DFT results

DFT-LDA predicts that the orthorhombic Co1 P1 Re1 (010) surface (Pnma) (5.7 Å thin film) has a vacuum work function of 5.2 eV.
GGA-PBEsol gives the rhombohedral C2 Nb1 Ti1 (11-20) surface (R-3m) (4.6 Å thin film) a vacuum work function of 3.9 eV.